Within DFT (r2SCAN), SrCo2Zn9 (space group I41/amd) is found to have a shortest Co–Zn distance of 2.48 Å and a shortest Sr–Zn distance of 3.31 Å.

CeRuSi (space group P4/nmm) was studied in DFT (r2SCAN), where its shear modulus G equals 49.4 GPa, its elastic modulus (E) equals 123 GPa, its Poisson's ratio (μ) equals 0.25, its density equals 7.31 g/cc, its bulk modulus equals 75.0 GPa and its universal anisotropy equals 1.5.

Within DFT (r2SCAN), Sc5Sn3As (space group P63/mcm) is found to have a mean Bader effective charge QB of Sc of 1.45 e, a mean Bader effective charge QB of Sn of -1.89 e and a mean Bader effective charge QB of As of -1.59 e.

TaFeRhIr (space group I-4m2) was studied in r²SCAN with spin–orbit coupling, where its local orbital moment on Fe for spin quantisation along the c axis equals 0.083 μ_B and its m_orb(Fe) for M ∥ a equals 0.061 μ_B.

Within DFT (r2SCAN), YAgAs2 (space group Pnma) is found to have a maximum ρλ over the transport axes of 534 ×10⁻¹⁶ Ω m².

CaAg8Zn4 (space group I4/mmm) was studied in DFT (r2SCAN), where its shear modulus G equals 26.9 GPa, its elastic modulus (E) equals 73.4 GPa, its Poisson's ratio (μ) equals 0.37, its density equals 8.55 g/cc, its bulk modulus equals 90.9 GPa and its universal anisotropy equals 0.51.

FeRuP2 (space group P21/m) was studied in DFT (r2SCAN), where its volume equals 12.4 Å³/atom.

BaPdUO6 (space group P-31c) was studied in DFT (r2SCAN), where its valence-band separation Ev1 − Ev2 equals 0.00 eV.

Within r²SCAN+rVV10, La2Y4Sb3N2 (space group I4/mmm) is found to have a DOS at EF of 0.52 per eV per atom.

Sc4Pd3Ge (space group R-3m) was studied in DFT (r2SCAN), where its Re εr at 633 nm wavelength equals -2.1 and its imaginary permittivity ε″ at 633 nm equals 8.6.

Within DFT (r2SCAN), HfMn2 (space group P63/mmc) is found to have a formation energy from the elements of -0.17 eV/atom.

Within DFT (r2SCAN), Ca3EuTi4O12 (space group Pm) is found to have a volume of 11.3 Å³/atom.

Within DFT (r2SCAN), MoCrCo2 (space group P4/mmm) is found to have a magnetization M of 0.28 Bohr magnetons per atom.

Within DFT (r2SCAN), LaZrIr2Zn (space group I-4m2) is found to have a formation energy from the elements of -0.75 eV/atom.

Ti5Pt2C3 (space group R-3m) was studied in DFT (r2SCAN), where its maximum ρλ over the transport axes equals 17.9 ×10⁻¹⁶ Ω m².

Within DFT (r2SCAN), MnPt5Sn (space group P4/mmm) is found to have a mean Bader effective charge QB of Mn of 1.14 e, a mean Bader effective charge QB of Pt of -0.44 e and a mean Bader effective charge QB of Sn of 1.07 e.